Simulation summary

GGA-PBEsol predicts that KTaO3 in Pm-3m (remark: doubtful) has a reciprocal of the direction-averaged inverse hole effective mass of 1.458 m_e.
r2SCAN+D4 predicts that NaMgAs in P4/nmm has a calculated smallest direct gap of 1.740 eV.